When La<sub>2</sub>AsTe [R-3m] is calculated with PET-OMat-S (machine-learned potential), the ΔE<sub>f</sub> is -1.7 eV atom⁻¹. When Tl<sub>2</sub>Ba<sub>3</sub>O<sub>6</sub> [I4/mmm] is calculated with PBEsol, the ΔE<sub>f</sub> is -1.8 eV atom⁻¹. We ran r²SCAN on AlSnKF<sub>6</sub> [P1] (remark: doubtful: this method may have relaxed the cell to another structure than the given one) and found that its ΔE<sub>f</sub> is -3.2 eV atom⁻¹. We ran LDA on Hg<sub>5</sub>Mg<sub>2</sub>STe<sub>6</sub> [R3m] and found that its ΔE<sub>f</sub> is -0.4 eV atom⁻¹. We ran PET-MAD-S 1.6+D3(BJ) (machine-learned potential) on Bi<sub>2</sub>Se<sub>2</sub>ICl [Cm] and found that its ΔE<sub>f</sub> is -0.7 eV atom⁻¹. When Mg2TiCd [P4/mmm] is calculated with r²SCAN (remark: not the ground state), the ΔE<sub>f</sub> is 0.0 eV atom⁻¹. We ran r²SCAN on HfSc<sub>2</sub>Al [P4/mmm] and found that its ΔE<sub>f</sub> is -0.2 eV atom⁻¹. We ran LDA on PtSrAs<sub>2</sub>O<sub>8</sub> [C2/m] (remark: doubtful: it includes the strain energy of another functional's geometry) and found that its ΔE<sub>f</sub> is -1.7 eV atom⁻¹. We ran TPSS on IrLaBa [P3m1] and found that its ΔE<sub>f</sub> is -0.3 eV atom⁻¹. We ran r²SCAN on SnInAuCu<sub>3</sub> [P3m1] and found that its ΔE<sub>f</sub> is 0.1 eV atom⁻¹. When ordered NbAs<sub>0.25</sub>P<sub>0.75</sub> [C2] is calculated with PET-OMat-S (machine-learned potential), the ΔE<sub>f</sub> is -0.9 eV atom⁻¹. We ran r²SCAN on Fr<sub>2</sub>AsOClF<sub>4</sub> [I4mm] and found that its ΔE<sub>f</sub> is -2.3 eV atom⁻¹.